First-principles data

compound & symmetry & method & calculated whole band gap of the insulating spin [eV] \\
\hline
CuIrTeO$_{6}$ & C2/c & r2SCAN+U & 1.78 \\
Ba3InPu2O9 & P-3m1 & r²SCAN & 3.56 \\
Cs$_{3}$Ag$_{2}$LaF$_{9}$ & P-3m1 & r²SCAN & 3.97 \\
CePu$_{2}$Br$_{6}$ & C2/m & r2SCAN+rVV10 & 4.14 \\
Ba$_{2}$MnS$_{4}$ & Pnma & r2SCAN+rVV10 & 2.09 \\